formula & symmetry & case & experiment & theory & remark & result \\
\hline
pyrite-type O2Zn & - & (001) slab, 9.8 Å thick film & - & HSE & - & calculated smallest direct gap 4.052 eV \\
Ag2Mg3Rh & #123 & - & - & rVV10 & - & calculated band gap 0.00 eV \\
AsMg2P3Si2 & #5 & - & - & r2SCAN+D4 & - & mean electronic relative permittivity 7.957; long-wavelength refractive index (mean over directions) 2.821 \\
MgNb2O8Zr & #5 & neutral Mg-on-Nb antisite defect (site 1 of 2), 24 atoms/cell & - & GGA-PBEsol & - & net spin moment of the cell 2.926 μB; largest spin moment on one atom 0.607 μB \\
K2NbO6Ta & #8 & Ti substitutional on Nb, 1 of 4 replaced & - & DD-PBE0 & doubtful & net spin moment of the cell 1 μB \\
Ag2CdSnS3Se & Cm & - & - & TASK & - & onset of strong absorption (10 per μm) 2.540 eV; reflectance at 589 nm 19.56 %; refractive index at 589 nm 2.558; extinction coefficient at 589 nm 0.249; refractive index at 193 nm 2.160; extinction coefficient at 193 nm 1.140 \\
Ag6CsRbTe4 & #12 & - & - & r²SCAN & - & bulk modulus 12 GPa \\
HfN2Zr & #194 & (11-20) slab, 7.9 Å thick film & - & HSE & - & work function 3.40 eV \\
Pd5Sn & #12 & (100) slab, 16.5 Å thick film & - & GGA-PBEsol & - & work function 4.70 eV \\
Co4O8Sr & #166 & neutral Co vacancy (site 2 of 2), 26 atoms/cell & - & HSEsol & - & net spin moment of the cell 7 μB; largest spin moment on one atom 0.980 μB \\
AlFe2W & #123 & (110) slab, 12.1 Å thick film & - & HSE & - & work function 4.80 eV \\
NbO4V & #13 & F substitutional on O (next to 2 Nb and 1 V), 1 of 16 replaced & - & HSE & - & calculated widest gap near the Fermi level 1.247 eV; calculated gap between filled and empty levels 1.247 eV; net spin moment of the cell 9 μB; largest spin moment on one atom 2.146 μB \\
beta′-MoO3 & P21/c & Si substituting for Mo (4-fold site), 1 in 8 & undoped MoO3 (α, orthorhombic): band gap 3.0 eV (bulk, approximate value) & DD-r2SCANH & - & calculated widest gap near the Fermi level 2.455 eV; calculated gap between filled and empty levels 2.455 eV; net spin moment of the cell 2 μB; largest spin moment on one atom 0.791 μB \\
LaO4Sc2 & #141 & Lu substitutional on Sc, 1 of 8 replaced & - & GGA-PBEsol & - & density of states within about 0.4 eV of the Fermi level 0.382 states/eV per atom \\
Fe4Zn3 & #139 & - & - & PBEsol+DMFT & - & largest lasting moment of a d shell in the paramagnet 1.384 μB; largest instantaneous moment of a d shell 2.131 μB; mass enhancement of the quasiparticles 3.208 \\
GaZn2 & #139 & neutral Zn-on-Ga antisite defect, 27-atom simulation cell, Ga-rich chemical potentials & - & GGA-PBEsol & - & defect formation energy -0.19 eV \\
CrGeNi & #63 & neutral Ge-on-Cr antisite defect, 24 atoms/cell & - & GGA-PBEsol & - & mean outward shift of the defect site's first shell of neighbours 0.026 Å; largest shift of a host atom 0.086 Å \\
In2Ga2P3As & Cm & Cd substituting for In (next to 4 P), 1 in 8 & - & r2SCAN+rVV10 & - & substitution energy 1.02 eV \\
AgAl2Co & #119 & (100) slab, 7.3 Å thick film & - & HSE & doubtful: it includes the strain energy of another functional's geometry & surface energy 1.52 J/m² \\
CrGaNi14 & #123 & neutral Ni vacancy (site 3 of 5), 32 atoms/cell & - & GGA-PBEsol & - & density of states within about 0.4 eV of the Fermi level 1.477 states/eV per atom; spin polarisation near the Fermi level -24.74 %; net spin moment of the cell 11.37 μB; largest spin moment on one atom 0.996 μB \\
WAlO4 & I41/a & - & - & AM05 & - & density of states within about 0.4 eV of the Fermi level 0.462 states/eV per atom \\
AlP & #136 & (001) slab, 7.8 Å thick film & - & TASK & - & electron affinity 3.02 eV \\
CaCu2Zn2 & #139 & neutral Cu interstitial, 25 atoms/cell & - & r²SCAN & - & largest shift of a host atom 0.748 Å \\
Ir3U & #221 & - & - & HSE & - & density of states within about 0.2 eV of the Fermi level 0.702 states/eV per atom; mean Fermi velocity 3.583 10⁵ m/s \\
AlLa2Ni4P3 & #115 & neutral La vacancy, 30 atoms per supercell, pure elements as reference & - & r²SCAN & - & defect formation energy 4.50 eV \\
Hf3S5Te & P3m1 & Cl substituting for S (site 3 of 5), 1 in 20 & - & DFT-LDA & - & density of states within about 0.4 eV of the Fermi level 0.277 states/eV per atom \\
MgPb2S3 & #164 & - & - & MS1 & doubtful: it includes the strain energy of another functional's geometry & energy of formation -0.78 eV per atom \\
Be2ZnTe3 & Cc & (010) surface, 18.3 Å film & - & HISS+SOC & - & ionization potential 5.66 eV \\
BGaTa4 & #124 & (110) slab, 8.5 Å thick film & - & SOGGA & - & work function 4.05 eV \\
S4SnTe2Ti2 & #8 & - & - & rVV10 & - & volume 25.0 Å³ per atom \\
Al3As2Ga3Sb4 & #25 & neutral Al vacancy (next to 2 As and 2 Sb), 24 atoms per supercell, pure elements as reference & - & HSE & doubtful: it includes the strain energy of another functional's geometry & defect formation energy 3.30 eV \\
ScHfCo4 & F-43m & - & - & DFT-LDA & - & density of states within about 0.4 eV of the Fermi level 1.270 states/eV per atom \\